{"formula": "Zn₂CaSi₂", "sg": "I4/mmm", "case": "neutral calcium vacancy (VCa), under calcium-rich conditions", "xc": "r2SCAN", "formation energy E_f [eV]": 2.24}